formula  space group  case  functional  remark  result
NiAl  #221  Zr substituting for Ni, Δμi ≤ 0 and vacancy E_f ≥ 0 as the only bounds on the rich limits, no limits from other compounds  r²SCAN  not checked against measurements  heat of solution of bulk zirconium at the Ni-rich limit 3.09 eV; heat of solution of bulk zirconium at the Al-rich limit 2.03 eV
reaction Mo(PhMe)2(g) + 28 N2O(g) → Mo(s) + 14 CO2(g) + 8 H2(g) + 28 N2(g)  -  -  ωB97M(2) with measured sublimation enthalpies  the same calculation in ωB97M-V missed its lab check  heat of reaction at 298 K (ΔH) -83.01 eV